Calculated properties

When Mn substituting for Cu at the (211) twin boundary in θ-CuAl2 (1.36 solute atoms per nm²) is calculated with DFT (PBEsol) (remark: not checked against measurements; may include another fault beside the boundary), the lowest segregation energy relative to the same kind of site in bulk CuAl2 (negative if bound) is -0.21 eV.